Computed values

1. Ba$_{3}$SiTe$_{4}$Br$_{2}$ in Cmc2$_{1}$, temperature: 300: r2SCAN c-axis lattice thermal conductivity at 300 K from the Boltzmann transport equation with r2SCAN 0.93 W m-1 K-1
2. U-Co compound UCo in I2$_{1}$3, (100) surface, treated as non-magnetic: r2SCAN E$_{vac}$ − E$_{F}$ 4.14 eV
3. Lu$_{2}$O$_{2}$S in P-3m1: r²SCAN+rVV10 net magnetization 0.00 μB/atom
4. Y-Tc compound YTc$_{2}$ in P6$_{3}$/mmc, (10-10) surface: r2SCAN E$_{vac}$ − E$_{F}$ 3.11 eV
5. Be$_{2}$PoTe in I-42d: r²SCAN+rVV10 calculated bandgap energy 2.00 eV
6. Ca$_{3}$BeO (calcium beryllium oxide) in Pm-3m: r2SCAN shear modulus 34 GPa, Young's modulus 84 GPa
7. MnGaV$_{2}$O$_{8}$ (manganese gallium vanadium oxide) in P-1: HSE06, on the structure from r²SCAN+U electronic dielectric constant 4.79
8. Ag2ZnSiTe4 in I-42m: r²SCAN+rVV10 volume per atom 29.4 Å³/atom